Simulation summary

## trigonal Mo2NbSe8W (P3m1), (0001) in-plane biaxial strain of -3%
PBE+D3(BJ) results
out-of-plane strain ε⊥ for the (0001) orientation: 1.303 %